Computed values

Sr₄SnTe₅ (I4/mmm, #139), uniaxial [001] strain of +0.75% by evGW0@PBEsol => calculated band gap 1.3 eV
K₂Ca₂PAs (P4mm, #99) by PBEsol => calculated band gap 1.5 eV
LuAu2In2 (I4/mmm) by HSE06 => calculated band gap 0.0 eV
Mg2SeTe (P3m1), -1.5% biaxial strain in the (0001) plane by GW (G0W0@PBEsol) => calculated band gap 3.0 eV
InGa₅As₆ (P3m1, #156) by HSE06 => calculated band gap 0.8 eV
TiSn3S5Se3 (P3m1) by HSE06 => calculated band gap 0.9 eV
In₄AlPAs₄ (R3m, #160), ε = -3% along [112̄0], all other strain components zero by PBEsol0 => calculated band gap 1.6 eV
zinc-blende ZnS by LDA => calculated band gap 1.9 eV; vs measured: band gap = 3.54 eV (zincblende, 300 K, direct)
CsNaOsO₄ (I4̄, #82), at the lattice parameters of RbNaOsO₄ by DD-r2SCANH => calculated band gap 4.7 eV
PbHg3S4 (I-42m) by TASK => calculated band gap 1.6 eV
Pd₈Ga (I4/mmm, #139) by HSE12 => calculated band gap 0.0 eV
LuNbS₄ (P2/c, #13) by vdW-DF2 => calculated band gap 0.7 eV
InS (Pnnm, #58), ε_biax = -1% in the (100) plane by HSE06 => calculated band gap 2.4 eV; vs measured: unstrained InS (β, orthorhombic, Pnnm): band gap = 2.07 eV (indirect)
TiV₂Mo (Fm3̄m, #225) by HSE06 => calculated band gap 0.0 eV
AgGa₅Te₈ (P4̄2m, #111) by ωB97X => calculated band gap 5.1 eV
CuAg (Fd3̄m, #227), at the lattice parameters of PdAg by HSE06 => calculated band gap 0.0 eV